Calculated properties

Within DD-r2SCANH, SnAt2 in R-3m is found to have a calculated lowest direct bandgap of 1.780 eV. Within DFT (r2SCAN), Mn2Ti2CSi2 in I4/mmm (on the lattice of Mn2Zr2CSi2) (remark: doubtful) is found to have a single-crystal elastic constant C44 of 52.64 GPa, a ν (Hill average) of 0.206, a polycrystalline longitudinal sound velocity of 6.771 km/s, an aggregate shear-wave velocity VS of 4.119 km/s and a Debye temperature derived from elastic moduli of 561.6 K. CS2 in P42/mnm was studied in HSE06+D3, where its volume per atom equals 31 Å3/atom. Within DFT (r2SCAN), Rh4NiPtZn6 in I4/mmm is found to have a D_calc of 11.05 g/cm^3, a mean nearest-neighbour distance of 2.573 Å, an a of 4.226 Å, a unit-cell parameter c of 17.80 Å and a mean distance d_avg of the 8 nearest atoms from the Pt site of 2.583 Å. Within PET-OMat-S+D3(BJ) (machine-learned potential), C14H14N4O6 in P-1 (at 6 GPa) is found to have a frequency of the lowest Γ-point optical mode (negative values denote imaginary frequencies) of 74.64 1/cm. TiAlTa2O8 in P2 was studied in DFT (PBEsol), where its mean distance d_avg of the 6 nearest atoms from the Ti site equals 2.005 Å. Within DFT (r2SCAN), In3Y4BN8 in P3m1 is found to have a CBM effective mass of 0.12 m_0. Hf2AlN in R-3m (fixed Hf2GaN cell) was studied in DFT (PBEsol), where its D(E) averaged from about 0.2 eV below to about 0.2 eV above EF equals 0.328 states/eV per atom and its average Fermi velocity equals 5.416 10⁵ m/s. Within DFT-LDA, Pt4Ni3Ga in I4/mmm (remark: doubtful: it includes the strain energy of another functional's geometry) is found to have a ΔEf of -0.2 eV/atom. Within MACE-MPA-0 (machine-learned potential), MnPd5Sb in P4/mmm is found to have a frequency of the lowest Γ-point optical mode (negative values denote imaginary frequencies) of 87.56 1/cm. LaGa2Si2 in P-3m1 was studied in DFT (r2SCAN), where its calculated bandgap energy equals 0.0 eV. ordered Cs0.75Rb0.25Br in Im-3m was studied in DFT-LDA, where its hole eff. mass (directional harmonic avg.) equals 1.285 m_0.